Computed values

Ir₄Mg₂Sc₂B (I4/mmm, #139) by r2SCAN => average Bader volume of Sc 10.0 Å³, average Bader volume of Mg 5.1 Å³, average Bader volume of Ir 24.6 Å³, average Bader volume of B 7.8 Å³
Pt2CuGe (Cmcm) by r2SCAN => G 53.6 GPa, Young's modulus E 147 GPa, Poisson's ratio (μ) 0.37, ρ_calc 14.4 g/cm3, bulk modulus −V(∂P/∂V) 183 GPa, AU 1.4
Al₄PtB (I4₁/amd, #141) by r2SCAN => L* 70, CIE a* -3, b* -6, CIELAB chroma C* 6
AlSr₃Na₃P₄ (P6₃mc, #186) by r2SCAN+rVV10 => energy spacing of the two uppermost valence bands 0.11 eV
AgRh₂Mg₃ (P4/mmm, #123) by r2SCAN => electronic DOS at the Fermi energy 0.30 per eV per atom
Y₈BTe₃Se₃ (R-3m, #166) by r2SCAN+rVV10 => density of states at the Fermi level with spin-orbit coupling 0.53 per eV per atom
Sr2NiNpS5 (Cmc21) by r2SCAN => electron mass parallel to the b-axis 9.7 m0, electron effective mass along a 11 m0, me* along c 18 m0
Ti₂SbSe₆ (C2/m, #12) by r2SCAN+rVV10 => L* 61, CIE a* 6, b* -1, CIELAB chroma C* 6